zircon (O₄SiZr) was studied in DD-r2SCANH with spin-orbit coupling, where its bandgap difference (lowest direct − fundamental, DD-r2SCANH) equals 0.29 eV.

Within DD-r2SCANH with spin-orbit coupling, KNbO₃ in Cc is found to have a bandgap difference (lowest direct − fundamental, DD-r2SCANH) of 0.20 eV.

Within DD-r2SCANH with spin-orbit coupling, SeSi₂Zn in R3m is found to have a bandgap difference (lowest direct − fundamental, DD-r2SCANH) of 0.59 eV.

Within DD-r2SCANH with spin-orbit coupling, Pt(SO4)2 in C2/m is found to have a bandgap difference (lowest direct − fundamental, DD-r2SCANH) of 0.17 eV.

Within DD-r2SCANH, B₂Be₂O₅ in P2₁ is found to have a bandgap difference (lowest direct − fundamental, DD-r2SCANH) of 0.36 eV.

Within DD-r2SCANH with spin-orbit coupling, RuN3Cl2 in C2/m is found to have a bandgap difference (lowest direct − fundamental, DD-r2SCANH) of 0.14 eV.

Within DD-r2SCANH with spin-orbit coupling, O₂TeY₂ in I4/mmm is found to have a bandgap difference (lowest direct − fundamental, DD-r2SCANH) of 1.16 eV.

B₂Mg₂O₅ in P-1 was studied in DD-r2SCANH, where its bandgap difference (lowest direct − fundamental, DD-r2SCANH) equals 0.10 eV.

Cs₂In₂O₃ in R32 was studied in DD-r2SCANH with spin-orbit coupling, where its bandgap difference (lowest direct − fundamental, DD-r2SCANH) equals 0.00 eV.

Within DD-r2SCANH, BeAlF5 in C2/c is found to have a bandgap difference (lowest direct − fundamental, DD-r2SCANH) of 0.05 eV.

Within DD-r2SCANH with spin-orbit coupling, Mg2CdAs2 in Fdd2 is found to have a bandgap difference (lowest direct − fundamental, DD-r2SCANH) of 0.00 eV.

ordered WTe₀.₅S₁.₅ in Pm was studied in DD-r2SCANH with spin-orbit coupling, where its bandgap difference (lowest direct − fundamental, DD-r2SCANH) equals 0.40 eV.